a-HfO2/a-SiO2 between TiN(001) electrodes with 1.7 extra O atoms per nm², Si atom (bonded to 4 O at 1.63 to 1.67 Å; 2.3 Å from the defect's centre; 3.5 Å into the amorphous SiO2 from the electrode's outer plane) at interstitial H (2.3 Å into the amorphous SiO2 from the electrode's outer plane) in a stack | r2SCAN meta-GGA (remark: one small model of the interface) | Bader charge of Si (ground state) 3.35 e | gain of electrons on the atom with a core hole (in the bands within about 1 eV of the Fermi level) 0.01
gas-phase reaction Rh(EtCp)(chd) → Rh(cyclo[CH2CHCHCHCHCH]) + EtCpH, EtCpH: 1-ethylcyclopentadiene, chd: 1,3-cyclohexadiene | CCSD(T)//PBE0-D3(BJ) (remark: not checked against measurements; a ground state's spin is unsure) | reaction enthalpy at 298 K 369.0 kJ/mol
Al(N(CH3)2)F2 adsorbate on IrAl(110) with mixed Al/Ir termination | rev-vdW-DF2 | longest Al-F bond length within the adsorbate 1.82 Å
free-standing (001) slab of polar orthorhombic (Pca21) HfO2 with 6 cation layers, 26 Å² surface cell with NH occupying 2 of the O sites on each side, polar along [001], faces identified by polarization as cut | r2SCAN+rVV10 (remark: not checked against measurements; the film left that phase as it relaxed, and what it became depends on the search) | mean cation Bader charge in cation layer 1 (counted from the polarization's positive face) 2.51 e | mean cation Bader charge in cation layer 2 (counted from the polarization's positive face) 2.62 e | mean cation Bader charge in cation layer 3 (counted from the polarization's positive face) 2.65 e | mean cation Bader charge in cation layer 4 (counted from the polarization's positive face) 2.65 e | mean cation Bader charge in cation layer 5 (counted from the polarization's positive face) 2.62 e | mean cation Bader charge in cation layer 6 (counted from the polarization's positive face) 2.51 e
the reaction HBr* → Br* + H* on Si-terminated hexagonal MoSi2(10-11) | harmonic transition-state theory on r2SCAN+rVV10//rev-vdW-DF2 (remark: the same calculation in rev-vdW-DF2 missed its lab check on barriers; the surface itself rearranges) | log10 of the backward rate constant in s⁻¹ (300 °C, per site at unit coverages) -3.1
an isolated pair of neutral Sn and W atoms, lowest electronic state found, classical scattering by the repulsive part of the potential, by centre-of-mass energy | scalar-relativistic ωB97M-V (remark: not checked against measurements) | momentum-transfer cross section (at 100 eV) 5.58 Å² | momentum-transfer cross section (at 300 eV) 3.60 Å² | momentum-transfer cross section (at 1000 eV) 2.06 Å² | momentum-transfer cross section (at 3000 eV) 1.17 Å²
hexagonal Ru [P6_3/mmc, no. 194], isolated 1.71 nm thick (0001) slab, number of atomic layers N = 8 | RPBE on rescaled r2SCAN geometries (remark: not checked against measurements) | excess energy over the bulk crystal (0 K) 0.244 eV/atom | excess energy per nominal surface area (0 K) 2.41 J/m²
InGaZnO4 (amorphous, low density, 5.53 g/cm³), Zn atom (bonded to 4 O; 3.49 Å from the defect) at an O vacancy holding one H (charge +1; as H on metal; the missing O was bonded to 3 In and 1 Ga; nearest metals Ga at 1.9 Å, In at 2.3 Å, In at 2.4 Å, In at 2.5 Å and In at 3.0 Å) | HSE06 on r2SCAN geometries (remark: such values missed their lab check; a learned potential made the glass) | quadrupole coupling C_Q of ⁶⁷Zn -25.7 MHz